First-principles data

Q: What does DFT (PBEsol) give for InGa3P3Sb (space group P3m1)?
A: The softest optical mode frequency at q = 0 (negative if unstable) is 40.65 cm⁻¹.

Task: estimate the GFN1-xTB (tight binding) result for trigonal Ga5 In1 P5 Sb1 (space group P3m1) (-1.2% biaxial strain parallel to (0001)).
Answer: softest optical mode frequency at q = 0 (negative if unstable) 25.81 cm⁻¹